Computed values

[rev-vdW-DF2] conversion of adsorbed Rh(acac)3 into adsorbed Rh(acac)2 plus adsorbed acac on Rh(211) covered beforehand with 1.1 acac per nm², 1.78 nm² cell, acac: acetylacetonate (remark: DFT didn't follow the whole path): breaking Rh-O bond distance at the TS = 2.03 Å, ν‡ (magnitude of the imaginary frequency, fixed slab) = 76 1/cm, q_ads(TS), net Bader charge = -0.29 e, zero-point energy contribution to the forward activation barrier = -0.06 eV